Computed values

| compound | symmetry | system | functional | remark | result |
|---|---|---|---|---|---|
| TaS (tantalum sulfide) | P6_3/mmc | - | BLYP | - | volume 16.3 Å³/atom |
| MgHg4S4Se | R3m | ε_biax = +1.6% in the (0001) plane | r²SCAN | without LO-TO splitting | highest zone-center phonon frequency 348 cm-1 |